- gaseous MnCl(CO)2⁻, anion of: dicarbonylchloromanganese: ωB97M-V//ωB97X-D3(BJ) (remark: a ground state's spin is unsure; spin-contaminated) spin degeneracy of the electronic ground state 4
- gaseous SbOBr2⁺, rearranged, cation of: dibromooxoantimony: ωB97M-V//ωB97X-D3(BJ) spin degeneracy of the electronic ground state 1
- gaseous Ni(acac)⁻, anion of: (acetylacetonato)nickel: ωB97M-V//ωB97X-D3(BJ) spin degeneracy of the electronic ground state 3
- gaseous Ru(EtCp)Et⁻, anion of: ethyl(ethylcyclopentadienyl)ruthenium: ωB97M-V//ωB97X-D3(BJ) spin degeneracy of the electronic ground state 2
- gaseous TaMeCl2⁺, cation of: dichloro(methyl)tantalum: ωB97M-V//ωB97X-D3(BJ) spin degeneracy of the electronic ground state 2
- gaseous PBr2: ωB97M-V//PBE0-D3(BJ) ground-spin-state multiplicity 2
- gaseous Fe(C4H6)(CO)2⁺, cation of: (butadiene)dicarbonyliron: ωB97M-V//ωB97X-D3(BJ) (remark: a ground state's spin is unsure) spin degeneracy of the electronic ground state 2
- gaseous Nb(NtBu)Br⁺, cation of: bromo(tert-butylimido)niobium: ωB97M-V//ωB97X-D3(BJ) spin degeneracy of the electronic ground state 2